With ωB97M-V/C-PCM//B3LYP-D4, we obtain for H3PO4-mediated Ti–O bond scission in the TiO2 model cluster Ti(OH)3-OTi(OH)3 in water (2 additional explicit water molecules, 1 M etchant, alternative to the lowest pathway found, incoming group binds to the metal first) (remark: this method missed its lab check; the metal has fewer neighbors than in many solids, so may react far more easily than its film; the metal may hold too few waters; ωB97M-V's barriers on metals are below measured ones; forms with a further bridge, which can be much lower, were left out) an activation free energy at 25 °C (largest rise from the reactants or any earlier minimum) of 70.1 kJ/mol.
With LC-ωPBE-D3(BJ)/SMD//B3LYP-D4, we obtain for Si–H bond breaking in the silicon cluster model Si(SiH3)F2–H by the F⁻ anion and NH4⁺ cation in aqueous solution (explicit solvation by 3 extra waters, 1 molar etchant in preassociated form, associative channel) (remark: this method missed its lab check) a Δ‡G at 25 °C (greatest increase from the reactants or any preceding local minimum, counting those off the path) of 88.4 kJ/mol and a common logarithm of the transition-state theory (TST) rate per bond per second with 1 molar pre-associated etchant at 25 °C of -2.7.
Calculations on the breaking of the Si-N bond by F⁻(aq) in silicon nitride modeled as the cluster Si(NH2)F2-N(SiH3)2 (1 M etchant plus 3 more explicit water molecules, associative channel, second alternative to the lowest channel identified) with r²SCAN-D4/SMD//B3LYP-D4 (remark: this method missed its lab check; ωB97M-V's Si-N barriers are far below those from measured etch rates) yield an activation free energy at 25 °C (largest rise from the reactants or any earlier minimum) of 62.5 kJ/mol.
Calculations on OH⁻ etching of the Sn–O bond in Sn(OH)3–OIn(OH)2(H2O) in aqueous solution, as a cluster model of an oxide of In, Ga, Zn or Sn such as IGZO or ITO (with 3 extra water molecules treated explicitly, 1 mol L⁻¹ etchant, via hydrolysis) with r²SCAN-D4/SMD//B3LYP-D4 (remark: this method missed its lab check; the metal has fewer neighbors than in many solids, so may react far more easily than its film; the metal may hold too few waters; ωB97M-V's barriers on metals are below measured ones; forms with a further bridge, which can be much lower, were left out) yield an activation free energy at 25 °C (largest rise from the reactants or any earlier minimum) of 47.9 kJ/mol and a per-bond log10 TST rate (rate in s⁻¹) for 1 M etchant at T = 25 °C of 4.4.
With LC-ωPBE-D3(BJ)/SMD//B3LYP-D4, we obtain for Si–O bond scission in aqueous Si(OSiH3)2(OH)-OH, a molecular model of SiO2, by H2O with the aid of H3PO4 (1 M etchant, 3 more waters treated explicitly, associative channel) (remark: this method missed its lab check) an activation free energy at 25 °C (largest rise from the reactants or any earlier minimum) of 74.8 kJ/mol and a per-bond log10 TST rate (rate in s⁻¹) for 1 M etchant at T = 25 °C of -0.3.
With PBE0-D3(BJ)/SMD//B3LYP-D4, we obtain for the aqueous cleavage of the Si-O bond of Si(OH)2F-OSi(OH)3 (a cluster model of SiO2) by HF2⁻ (1 further explicit water, etchant at 1 mol/L, associative path) (remark: this method missed its lab check; with so few waters the barrier may be far off) an activation free energy at 25 °C (largest rise from the reactants or any earlier minimum) of 45.8 kJ/mol and a per-bond log10 TST rate (rate in s⁻¹) for 1 M etchant at T = 25 °C of 4.8.
Calculations on aqueous-phase silicon–nitrogen bond scission by H2PO4⁻ in silicon oxynitride modeled as the Si(OSiH3)2(NH2)-NHSiH3 cluster (3 extra explicit H2O, [etchant] = 1 M, associative alternative to the lowest pathway found) with PBE0-D3(BJ)/SMD//B3LYP-D4 (remark: this method missed its lab check; ωB97M-V's Si-N barriers are far below those from measured etch rates) yield an activation free energy at 25 °C (largest rise from the reactants or any earlier minimum) of 43.9 kJ/mol.
Calculations on the reaction of Si(NHSiH3)F2-NHSiH3 (cluster model of silicon nitride) with HO2⁻ in water that cleaves the Si-N bond of the cluster while leaving the O-O bond of HO2⁻ intact (1 M etchant, 3 more waters treated explicitly, associative channel) with r²SCAN-D4/SMD//B3LYP-D4 (remark: this method missed its lab check; ωB97M-V's Si-N barriers are far below those from measured etch rates) yield an activation free energy at 25 °C (largest rise from the reactants or any earlier minimum) of 44.2 kJ/mol and a per-bond log10 TST rate (rate in s⁻¹) for 1 M etchant at T = 25 °C of 5.0.
Calculations on H3PO4-mediated Sn–O bond scission in the SnO2 model cluster Sn(OH)3-OSn(OH)3 in water (explicit solvation by 2 further H2O, 1 mol dm⁻³ etchant, mechanism in which the metal first coordinates the new ligand) with r²SCAN-D4/SMD//B3LYP-D4 (remark: this method missed its lab check; rough, as its top isn't a saddle; the metal has fewer neighbors than in many solids, so may react far more easily than its film; the metal may hold too few waters; ωB97M-V's barriers on metals are below measured ones; forms with a further bridge, which can be much lower, were left out) yield an activation free energy at 25 °C (largest rise from the reactants or any earlier minimum) of 53.0 kJ/mol and a per-bond log10 TST rate (rate in s⁻¹) for 1 M etchant at T = 25 °C of 3.5.
With PBE0-D3(BJ)/SMD//B3LYP-D4, we obtain for Si–Si bond rupture in aqueous medium with HF2⁻ as the etching species (silicon represented by the cluster Si(SiH3)F2–SiH3) (1 M etchant, 6 more waters treated explicitly, associative channel) (remark: this method missed its lab check; rough, as its top isn't a saddle; B3LYP-D4 and ωB97M-V disagree, so the saddle may be misplaced) an activation free energy at 25 °C (largest rise from the reactants or any earlier minimum) of 55.1 kJ/mol and a per-bond log10 TST rate (rate in s⁻¹) for 1 M etchant at T = 25 °C of 3.1.
With r²SCAN-D4/SMD//B3LYP-D4, we obtain for HF2⁻-induced Ge–Ge cleavage of Ge(OH)F2-GeH3 in water (cluster model for Ge) (1 M etchant, 3 more waters treated explicitly, associative channel) (remark: this method missed its lab check; B3LYP-D4 and ωB97M-V disagree, so the saddle may be misplaced; ωB97M-V's barriers for Ge and SiGe are far above those from measured etch rates) an activation free energy at 25 °C (largest rise from the reactants or any earlier minimum) of 123.5 kJ/mol and a per-bond log10 TST rate (rate in s⁻¹) for 1 M etchant at T = 25 °C of -8.8.
Calculations on the aqueous cleavage of the Hf-O bond of Hf(OH)3-OZr(OH)3 (a cluster model of doped or mixed HfO2) by HCl (3 further explicit waters, etchant at 1 mol/L, its parts already together, a path on which the metal first binds the new group) with PBE0-D3(BJ)/SMD//B3LYP-D4 (remark: this method missed its lab check; the metal has fewer neighbors than in many solids, so may react far more easily than its film; the metal may hold too few waters; ωB97M-V's barriers on metals are below measured ones; forms with a further bridge, which can be much lower, were left out) yield an activation free energy at 25 °C (largest rise from the reactants or any earlier minimum) of 51.0 kJ/mol and a common logarithm of the transition-state theory (TST) rate per bond per second with 1 molar pre-associated etchant at 25 °C of 3.9.
Calculations on the H2O2/HF(aq) oxidation of Si(OH)3-H (Si-H bond) (microsolvated with 3 more H2O, 1 mol/L etchant, pre-formed etchant complex, alternative route, oxidation in several steps) with r²SCAN-D4/SMD//B3LYP-D4 (remark: this method missed its lab check; a structure keeps a stray imaginary mode) yield an activation free energy at 25 °C (largest rise from the reactants or any earlier minimum) of 62.4 kJ/mol.
Calculations on the Ge(SiH3)2(OH)-GeH3 + H2O2 reaction in water (Ge-Ge bond oxidation, SiGe cluster model) (3 extra explicit H2O, [etchant] = 1 M, multistep oxidation, not the lowest path found) with PBE0-D3(BJ)/SMD//B3LYP-D4 (remark: this method missed its lab check; ωB97M-V's barriers for Ge and SiGe are far above those from measured etch rates) yield an activation free energy at 25 °C (largest rise from the reactants or any earlier minimum) of 146.6 kJ/mol.
With ωB97M-V/SMD//B3LYP-D4, we obtain for the aqueous cleavage of the Si-Si bond of Si(OH)3-Si(SiH3)2GeH3 (a cluster model of SiGe) by OH⁻ (3 further explicit waters, etchant at 1 mol/L, associative path) (remark: this method missed its lab check) an activation free energy at 25 °C (largest rise from the reactants or any earlier minimum) of 54.7 kJ/mol, a per-bond log10 TST rate (rate in s⁻¹) for 1 M etchant at T = 25 °C of 3.2 and a log_10 of the second-order transition-state theory rate constant per bond in M⁻¹ s⁻¹ (25 °C, dilute limit) of 7.0.
With PBE0-D3(BJ)/SMD//B3LYP-D4, we obtain for the Si–Sn oxidation reaction between HO2⁻ and the SiH3–SnH3 molecular cluster model of SiGeSn in aqueous solution (3 additional explicit water molecules, 1 M etchant, stepwise oxidation) (remark: this method missed its lab check) an activation free energy at 25 °C (largest rise from the reactants or any earlier minimum) of 32.9 kJ/mol and a per-bond log10 TST rate (rate in s⁻¹) for 1 M etchant at T = 25 °C of 7.0.
Calculations on rupture of the Ta–O linkage of TaO(OH)2-OTaO(OH)2 (a molecular model of Ta2O5) in water on attack by HO2⁻ (whose O–O linkage stays intact) (explicit solvation by 3 further H2O, 1 mol dm⁻³ etchant, mechanism in which the metal first coordinates the new ligand) with r²SCAN-D4/SMD//B3LYP-D4 (remark: this method missed its lab check; the metal has fewer neighbors than in many solids, so may react far more easily than its film; the metal may hold too few waters; ωB97M-V's barriers on metals are below measured ones; forms with a further bridge, which can be much lower, were left out) yield an activation free energy at 25 °C (largest rise from the reactants or any earlier minimum) of 69.1 kJ/mol and a per-bond log10 TST rate (rate in s⁻¹) for 1 M etchant at T = 25 °C of 0.7.
Calculations on the aqueous-phase Si-H cleavage reaction between HF and the SiH(SiH3)F-H cluster representing silicon (1 M etchant, 3 more waters treated explicitly, associative channel) with LC-ωPBE-D3(BJ)/SMD//B3LYP-D4 (remark: this method missed its lab check) yield an activation free energy at 25 °C (largest rise from the reactants or any earlier minimum) of 61.6 kJ/mol and a per-bond log10 TST rate (rate in s⁻¹) for 1 M etchant at T = 25 °C of 2.0.
Calculations on the aqueous cleavage of the Si-N bond of Si(OH)F2-NHSiH3 (a cluster model of silicon nitride) by HF2⁻ with NH4⁺ (3 further explicit waters, etchant at 1 mol/L, its parts already together, an alternative to the lowest path found, associative path) with r²SCAN-D4/SMD//B3LYP-D4 (remark: this method missed its lab check; ωB97M-V's Si-N barriers are far below those from measured etch rates) yield an activation free energy at 25 °C (largest rise from the reactants or any earlier minimum) of 26.6 kJ/mol.
With r²SCAN-D4/SMD//B3LYP-D4, we obtain for HF-mediated Si–N bond scission in the SiCN model cluster SiF3-NHCH3 in water (1 M etchant, 3 more waters treated explicitly, associative channel) (remark: this method missed its lab check; ωB97M-V's Si-N barriers are far below those from measured etch rates) an activation free energy at 25 °C (largest rise from the reactants or any earlier minimum) of 72.1 kJ/mol and a per-bond log10 TST rate (rate in s⁻¹) for 1 M etchant at T = 25 °C of 0.2.
With r²SCAN-D4/SMD//B3LYP-D4, we obtain for the aqueous reaction of NH3 with Ti(OH)3-NHTi(OH)3 (a model cluster for the oxidised surface of titanium nitride) that breaks the Ti–N bond (explicit solvation by 3 further H2O, 1 mol dm⁻³ etchant, mechanism in which the metal first coordinates the new ligand) (remark: this method missed its lab check; the metal has fewer neighbors than in many solids, so may react far more easily than its film; the metal may hold too few waters; ωB97M-V's barriers on metals are below measured ones; forms with a further bridge, which can be much lower, were left out) an activation free energy at 25 °C (largest rise from the reactants or any earlier minimum) of 29.9 kJ/mol and a per-bond log10 TST rate (rate in s⁻¹) for 1 M etchant at T = 25 °C of 7.6.
With ωB97M-V/SMD//B3LYP-D4, we obtain for the oxidation of the Si–Si bond in the silicon cluster model SiH(SiH3)2-SiH3 by HO2⁻ in aqueous solution (2 additional explicit water molecules, 1 M etchant, stepwise oxidation) (remark: this method missed its lab check) an activation free energy at 25 °C (largest rise from the reactants or any earlier minimum) of 55.3 kJ/mol, a per-bond log10 TST rate (rate in s⁻¹) for 1 M etchant at T = 25 °C of 3.1 and a log_10 of the second-order transition-state theory rate constant per bond in M⁻¹ s⁻¹ (25 °C, dilute limit) of 3.1.
Calculations on the aqueous reaction of HF with TiF3-NH2 (a model cluster for the oxidised surface of titanium nitride) that breaks the Ti–N bond (explicit solvation by 3 further H2O, 1 mol dm⁻³ etchant, mechanism in which the metal first coordinates the new ligand) with PBE0-D3(BJ)/SMD//B3LYP-D4 (remark: this method missed its lab check; the metal has fewer neighbors than in many solids, so may react far more easily than its film; the metal may hold too few waters; ωB97M-V's barriers on metals are below measured ones) yield an activation free energy at 25 °C (largest rise from the reactants or any earlier minimum) of 61.0 kJ/mol and a per-bond log10 TST rate (rate in s⁻¹) for 1 M etchant at T = 25 °C of 2.1.
With LC-ωPBE-D3(BJ)/SMD//B3LYP-D4, we obtain for Si-O bond breaking in the Al silicate model anion Si(OH)3-OAl(OH)3⁻ by H3PO4 in aqueous solution (3 extra explicit H2O, [etchant] = 1 M, associative alternative to the lowest pathway found) (remark: this method missed its lab check; the metal has fewer neighbors than in many solids, so may react far more easily than its film; the metal may hold too few waters; forms with a further bridge, which can be much lower, were left out) an activation free energy at 25 °C (largest rise from the reactants or any earlier minimum) of 74.3 kJ/mol.
Calculations on Si–Ge bond scission in aqueous SiH(OH)2-GeH3, a molecular model of SiGe, by H2O with the aid of H3PO4 (1 M etchant, 3 more waters treated explicitly, associative channel) with ωB97M-V/SMD//B3LYP-D4 (remark: this method missed its lab check; ωB97M-V's barriers for Ge and SiGe are far above those from measured etch rates) yield an activation free energy at 25 °C (largest rise from the reactants or any earlier minimum) of 87.2 kJ/mol, a per-bond log10 TST rate (rate in s⁻¹) for 1 M etchant at T = 25 °C of -2.5 and a log_10 of the second-order transition-state theory rate constant per bond in M⁻¹ s⁻¹ (25 °C, dilute limit) of -2.5.
With r²SCAN-D4/SMD//B3LYP-D4, we obtain for silicon–carbon bond scission by the NH2O⁻ ion in water for SiC or SiCO modeled as the cluster Si(OH)2F-CH2SiH3 (3 extra explicit H2O, [etchant] = 1 M, associative alternative to the lowest pathway found) (remark: this method missed its lab check) an activation free energy at 25 °C (largest rise from the reactants or any earlier minimum) of 141.3 kJ/mol.
Calculations on the aqueous cleavage of the Si-O bond of Si(OH)-O at a corner of the cube Si8O12, whose other corners bear H (a cluster model of SiO2) by HF with H3O⁺ (explicit solvation by 3 extra waters, 1 molar etchant in preassociated form, associative channel) with PBE0-D3(BJ)/SMD//B3LYP-D4 (remark: this method missed its lab check) yield an activation free energy at 25 °C (largest rise from the reactants or any earlier minimum) of 78.2 kJ/mol and a common logarithm of the transition-state theory (TST) rate per bond per second with 1 molar pre-associated etchant at 25 °C of -0.9.
With ωB97M-V/SMD//B3LYP-D4, we obtain for H3PO4-mediated Si–O bond scission in the SiO2 model cluster SiF3-OSi(OH)3 in water (6 extra explicit H2O, [etchant] = 1 M, associative alternative to the lowest pathway found) (remark: this method missed its lab check) an activation free energy at 25 °C (largest rise from the reactants or any earlier minimum) of 44.1 kJ/mol.
Calculations on the breaking of the Si-O bond in a cluster model of SiO2, Si(OH)3-OSiH3, on reaction with OH⁻ in the aqueous phase (1 M etchant, 6 more waters treated explicitly, associative channel) with r²SCAN-D4/SMD//B3LYP-D4 (remark: this method missed its lab check) yield an activation free energy at 25 °C (largest rise from the reactants or any earlier minimum) of 56.2 kJ/mol and a per-bond log10 TST rate (rate in s⁻¹) for 1 M etchant at T = 25 °C of 3.0.
Calculations on the Si-C bond scission of Si(OH)3-C6H5 by water in aqueous solution (cluster model of an as-made or plasma-exposed low-k film) (direct mechanism in pure water, no adduct, 3 extra explicit H2O, alternative to the lowest-energy path found) with r²SCAN-D4/SMD//B3LYP-D4 (remark: this method missed its lab check) yield an activation free energy at 25 °C (largest rise from the reactants or any earlier minimum) of 134.6 kJ/mol.
With ωB97M-V/C-PCM//B3LYP-D4, we obtain for the aqueous cleavage of the Al-O bond of Al(OH)2(H2O)-OSi(OH)3 (a cluster model of a silicate of Al) by HBr (3 further explicit waters, etchant at 1 mol/L, its parts already together, a path on which the metal first binds the new group) (remark: this method missed its lab check; the metal has fewer neighbors than in many solids, so may react far more easily than its film; the metal may hold too few waters; ωB97M-V's barriers on metals are below measured ones; forms with a further bridge, which can be much lower, were left out) an activation free energy at 25 °C (largest rise from the reactants or any earlier minimum) of 69.5 kJ/mol and a common logarithm of the transition-state theory (TST) rate per bond per second with 1 molar pre-associated etchant at 25 °C of 0.6.
With ωB97M-V/C-PCM//B3LYP-D4, we obtain for Mo-O bond breaking by H2O in the water-solvated MoO2(OH)-OMoO2OH cluster model of MoO3 (no additional explicit H2O molecules, 1 mol/L etchant, hydrolytic route) (remark: this method missed its lab check; the metal has fewer neighbors than in many solids, so may react far more easily than its film; the metal may hold too few waters; ωB97M-V's barriers on metals are below measured ones; forms with a further bridge, which can be much lower, were left out) an activation free energy at 25 °C (largest rise from the reactants or any earlier minimum) of 47.1 kJ/mol and a log10(k_Eyring/s⁻¹) per bond at 25 °C in pure water of 4.5.